Simulation summary

| Formula | Space group | System | lab value | Theory | Remark | Result |
|---|---|---|---|---|---|---|
| monoclinic zirconia | P2_1/c, no. 14 | ε_biax = +1.5% in the (001) plane | - | DFT (PBE) | doubtful | hole effective mass mh* harmonically averaged over directions 2.400 mₑ |
| trigonal magnesium orthosilicate | P-3m1, no. 164 | - | Mg2SiO4 (forsterite, Pnma): band gap 7.8 eV | hybrid DFT (HSE06) | - | calculated band gap 4.57 eV |